Computed values

MgRh2Zn2 (space group C2/m) was studied in DFT (r2SCAN), where its mean Bader basin volume (Mg) equals 5.3 Å³, its mean Bader basin volume (Rh) equals 19.8 Å³ and its mean Bader basin volume (Zn) equals 13.2 Å³.
monoclinic Co1 Fe2 Mn6 (space group No. 11) was studied in DFT (r2SCAN), where its mean Bader basin volume (Mn) equals 12.7 Å³, its mean Bader basin volume (Fe) equals 13.5 Å³ and its mean Bader basin volume (Co) equals 13.7 Å³.
Fr(NH3)2NH2 (space group C2221) was studied in r2SCAN+rVV10, where its mean Bader basin volume (Fr) equals 38.1 Å³, its mean Bader basin volume (N) equals 19.0 Å³ and its mean Bader basin volume (H) equals 4.4 Å³.
tetragonal Ca1 In9 Sc2 (space group No. 123) was studied in DFT (r2SCAN), where its mean Bader basin volume (Ca) equals 14.2 Å³, its mean Bader basin volume (Sc) equals 13.5 Å³ and its mean Bader basin volume (In) equals 26.9 Å³.
monoclinic Al1 Mg2 Mn3 S8 (space group No. 12) was studied in DFT (r2SCAN), where its mean Bader basin volume (Mg) equals 6.4 Å³, its mean Bader basin volume (Mn) equals 10.2 Å³, its mean Bader basin volume (Al) equals 4.7 Å³ and its mean Bader basin volume (S) equals 27.6 Å³.
monoclinic Hf1 Sc3 Zr1 (space group No. 12) was studied in DFT (r2SCAN), where its mean Bader basin volume (Sc) equals 17.0 Å³, its mean Bader basin volume (Hf) equals 35.4 Å³ and its mean Bader basin volume (Zr) equals 33.0 Å³.
V2CrGe6 (space group C222) was studied in DFT (r2SCAN), where its mean Bader basin volume (V) equals 10.7 Å³, its mean Bader basin volume (Cr) equals 11.3 Å³ and its mean Bader basin volume (Ge) equals 16.3 Å³.
trigonal Cd1 Sb4 Se7 (space group No. 164) was studied in r2SCAN+rVV10, where its mean Bader basin volume (Cd) equals 17.8 Å³, its mean Bader basin volume (Sb) equals 22.5 Å³ and its mean Bader basin volume (Se) equals 29.9 Å³.
Rb3La2BiTe6 (space group C2/m) was studied in r2SCAN+rVV10, where its mean Bader basin volume (Rb) equals 30.2 Å³, its mean Bader basin volume (La) equals 24.0 Å³, its mean Bader basin volume (Bi) equals 27.0 Å³ and its mean Bader basin volume (Te) equals 52.0 Å³.
BaMg2F7 (space group Cmmm) was studied in DFT (r2SCAN), where its mean Bader basin volume (Ba) equals 23.7 Å³, its mean Bader basin volume (Mg) equals 4.5 Å³ and its mean Bader basin volume (F) equals 13.9 Å³.
tetragonal Cu2 Ni1 O4 (space group No. 88) was studied in r2SCAN+U, where its mean Bader basin volume (Cu) equals 8.5 Å³, its mean Bader basin volume (Ni) equals 8.9 Å³ and its mean Bader basin volume (O) equals 10.3 Å³.
Within r2SCAN+rVV10, trigonal Ba2 Cl2 Te1 (space group No. 164) is found to have a mean Bader basin volume (Ba) of 28.1 Å³, a mean Bader basin volume (Te) of 55.6 Å³ and a mean Bader basin volume (Cl) of 33.4 Å³.
Within DFT (r2SCAN), orthorhombic P2 Se1 Y3 (space group No. 71) is found to have a mean Bader basin volume (Y) of 15.3 Å³, a mean Bader basin volume (P) of 31.1 Å³ and a mean Bader basin volume (Se) of 31.1 Å³.
rhombohedral B6 Ba2 O12 Pb1 (space group No. 167) was studied in DFT (r2SCAN), where its mean Bader basin volume (Ba) equals 25.3 Å³, its mean Bader basin volume (Pb) equals 22.0 Å³, its mean Bader basin volume (B) equals 1.6 Å³ and its mean Bader basin volume (O) equals 16.6 Å³.
Within DFT (r2SCAN), hexagonal Pd3 Sc3 Zn2 (space group No. 193) is found to have a mean Bader basin volume (Sc) of 12.6 Å³, a mean Bader basin volume (Pd) of 24.8 Å³ and a mean Bader basin volume (Zn) of 14.0 Å³.
tetragonal Al1 Rh5 Zn2 (space group No. 139) was studied in DFT (r2SCAN), where its mean Bader basin volume (Rh) equals 16.3 Å³, its mean Bader basin volume (Zn) equals 10.8 Å³ and its mean Bader basin volume (Al) equals 5.4 Å³.